Simulation summary

Within r²SCAN, a (112)-oriented surface of Pt-Cu-Zn compound Pt₂CuZn [#139] (Pt₂CuZn termination above Pt₂CuZn) is found to have a work function of 5.09 eV. A (100)-oriented surface of Sr₂SnGe (strontium tin germanide) [#11] (Ge termination above Sr) was studied in r²SCAN, where its work function equals 3.20 eV. Within r²SCAN, a (0001)-oriented surface of SrLaZn₂Si₂ (strontium lanthanum zinc silicide) [#164] (ZnSi termination above La) is found to have a work function of 4.23 eV. the Ga1 Ge1 O3 (101̄1) surface [#162] (O termination above Ga) was studied in r²SCAN, where its work function equals 5.62 eV.